Computed values

Formula; Space group; Case; Functional; Remark; Result
4H-AlN; -; antisite Al on the N sublattice, on the 2a site, fractional coordinates 0, 0, 0.31; r2SCAN with HSE06 band edges; further charges may be stable; "(3+/2+) thermodynamic transition level above the valence band edge 2.84 eV; (3+/2+) thermodynamic transition level below the conduction band edge 2.46 eV; (2+/+) thermodynamic transition level above the valence band edge 3.34 eV; (+/0) thermodynamic transition level above the valence band edge 3.80 eV; donor ionization energy (+/0) 1.51 eV; acceptor ionization energy (0/-) 3.97 eV"
Fe7W6; R-3m, #166; (01-12) face, W2Fe2 termination above Fe; DFT-r2SCAN; -; work function 4.54 eV
β-Ga2O3; -; Ti incorporated on the Ga sublattice; PBE0; -; (+/0) thermodynamic transition level above the valence band edge 3.90 eV
AlHg2CuSe4; I-4, #82; (1 0 1) face, a half layer of Se termination above Hg, Se and Al and, on the other side, a half layer of Se termination above Hg, Se and Cu; r2SCAN+rVV10; -; "γ_avg 0.60 J/m2; mean direction-averaged surface stress (tensile positive) 0.3 N/m"
CdPb2O2Cl2; C2/m, #12; (1 1 0) face, Cl termination above PbO; r2SCAN+rVV10; -; isotropic part of the surface stress tensor (positive for tension) 0.0 N/m
ThS2Br2; P-1, #2; -; r2SCAN+rVV10; -; "χ (monolayer) 3.76 eV; monolayer thickness t (top to bottom atomic plane) 4.15 Å; basal spacing of the crystal 6.53 Å; shortest interatomic distance between layers 3.56 Å"
ordered CaMgGe0.5Si0.5; P4mm, #99; N incorporated on the Ge sublattice, Δμ at the growth limit of lowest defect ΔHf; r2SCAN with HSE06 band edges; -; defect formation energy at mid-gap 1.66 eV
Zn3CuNi2; P4/mmm, #123; (1 0 0) face, a half layer of Zn termination above Ni2Cu; DFT-r2SCAN; -; work function 4.28 eV
RhCeAs; Pnma, #62; (1 0 1) face, As termination above Rh; DFT-r2SCAN; -; isotropic part of the surface stress tensor (positive for tension) 0.7 N/m
BaAu2; P6/mmm; dilute Cu solute; DFT-r2SCAN; it replaces Au; "ΔH_sol at saturation 0.12 eV; change in volume on solute incorporation -6.8 Å³ per solute atom"
HgP2; Pna21, #33; (1 0 0) face, Hg termination above P; DFT-r2SCAN; -; displacement of surface mercury atoms away from the middle of the slab -0.49 Å
α-Ga4GeO8; C2/m; Al on Ge's site; DFT-HSE06; further charges may be stable; "no-phonon line energy for electron trapping by the defect in charge state 0 3.30 eV; lattice reorganization energy λ (e⁻ capture, initial q = 0) 1.30 eV; average phonon energy for electron capture in charge state 0 61 meV; lower bound on the Huang–Rhys factor S for electron capture in charge state 0 21.2; configuration-coordinate crossing-point barrier for electron capture by the 0 charge state 0.77 eV; emission maximum assuming radiative electron capture by a center of charge 0 2.00 eV"
BeP2; C2/c, #15; (1 1 -1) face, Be3P3 termination above BeP5; DFT-r2SCAN; -; isotropic part of the surface stress tensor (positive for tension) 0.2 N/m
MgSr2BaSi2O8; P-3m1, #164; (10-10) face, a half layer of BaMg termination above 2 O and SrSiO2, from the bulk band edges; DFT-HSE06; -; conduction band minimum below the vacuum level -1.62 eV
Bi2Cs3Br9 perovskite; -; Pb incorporated on the Bi sublattice; r2SCAN+rVV10 with HSE06 band edges; -; "acceptor ionization energy (0/-) 1.20 eV; (0/-) thermodynamic transition level below the conduction band edge 1.93 eV"
NbOCl2; C2, #5; -; r2SCAN+rVV10; -; "E_exfol 14.1 meV Å⁻²; E_exfoliation 46 meV/atom; single-layer ionisation potential 6.30 eV; χ (monolayer) 5.16 eV"
La4SiO8; Pnma, #62; N incorporated on the O sublattice, 4c lattice site at (0.34, 0.25, 0.76) in reduced coordinates; r2SCAN with HSE06 band edges; -; "no-phonon line energy for electron trapping by the defect in charge state 0 3.93 eV; lattice reorganization energy λ (e⁻ capture, initial q = 0) 0.94 eV; average phonon energy for electron capture in charge state 0 64 meV; lower bound on the Huang–Rhys factor S for electron capture in charge state 0 14.6; configuration-coordinate crossing-point barrier for electron capture by the 0 charge state 2.39 eV; emission maximum assuming radiative electron capture by a center of charge 0 2.99 eV"
IrZn2CuO6; P21/c, #14; (0 0 1) face, Zn termination above O, from the bulk band edges; DFT-r2SCAN; -; conduction band minimum below the vacuum level 5.10 eV
α-quartz SiO2; P3221; C on Si's site next to Mg on Si's site; DFT-HSE06; "C_Si–Mg_Si(+2) can rearrange into a lower defect; the host may rearrange around C_Si–Mg_Si(+2); C_Si–Mg_Si can rearrange into a lower defect; the host may rearrange around Mg_Si(+1); a lower state of Mg_Si(+1) may be missing"; association energy (Fermi level at the valence band maximum, positive if bound) 1.28 eV
UNa2F8; I4/mmm, #139; Sm incorporated on the Na sublattice; DFT-HSE06; "further charges may be stable; 4f levels left out"; "(2+/0) thermodynamic transition level above the valence band edge 3.17 eV; (2+/0) thermodynamic transition level below the conduction band edge 1.50 eV"
C54 TiGe2; -; Hf at infinite dilution; DFT-r2SCAN; it replaces Ti; "ΔH_sol at saturation 0.38 eV; change in volume on solute incorporation 5.9 Å³ per solute atom"
diamond-cubic Ge; Fd-3m, #227; H in an interstitial position neighboring O in an interstitial position; DFT-HSE06; shallow levels aren't counted; only stable charge state 1 e
RuNiSc; Imma, #74; (0 1 1) face, a half layer of Sc termination above Ni2Ru; DFT-r2SCAN; -; work function 3.25 eV
CsAsSe2; Pbca, #61; antisite As on the Se sublattice, growth environment most conducive to this defect, lattice site 8c (0.02, 0.63, 0.72); r2SCAN+rVV10 with HSE06 band edges; -; defect formation energy at mid-gap 0.78 eV